Computed values

- SnAlTa₄ (I422): PET-OMAD-S (machine-learned potential) lowest zone-center optical phonon frequency (negative if imaginary) 72.23 1/cm
- Sn₄HgS₂Te₃ (I4/mmm): PET-OMat-S (machine-learned potential) lowest zone-center optical phonon frequency (negative if imaginary) -93.23 1/cm